{"compound": "HfTi2Ni2Pd2As4", "space_group": "Pm", "method": "r2SCAN meta-GGA", "free-carrier plasma frequency [eV]": 1.00, "vF,rms [×10⁵ m/s]": 1.98, "ρ0 × λ [×10⁻¹⁶ Ω m²]": 104, "minimum unscreened plasma frequency [eV]": 0.80, "maximum Drude plasma frequency [eV]": 1.18, "best-axis ρλ [×10⁻¹⁶ Ω m²]": 79.3}
{"compound": "Cs3LiPa3Se8", "space_group": "R-3m", "method": "r²SCAN+rVV10", "magnitude of the Pa spin magnetic moment with spin-orbit coupling [μB]": 0.86, "total spin magnetic moment with spin-orbit coupling [μB per formula unit]": 2.78}
{"compound": "MoSe4Cl", "space_group": "P-1", "method": "r²SCAN+rVV10", "average atomic basin volume of molybdenum from Bader analysis [Å³]": 13.0, "average atomic basin volume of selenium from Bader analysis [Å³]": 25.8, "average atomic basin volume of chlorine from Bader analysis [Å³]": 28.7}
{"compound": "Hf4GaAlC2", "space_group": "P-6m2", "method": "r2SCAN meta-GGA", "absorptive part of the interband relative permittivity at 0.5 eV": 26, "absorptive part of the interband relative permittivity at 0.75 eV": 19, "absorptive part of the interband relative permittivity at 1 eV": 18, "absorptive part of the interband relative permittivity at 1.25 eV": 16, "absorptive part of the interband relative permittivity at 1.5 eV": 18, "absorptive part of the interband relative permittivity at 2 eV": 16}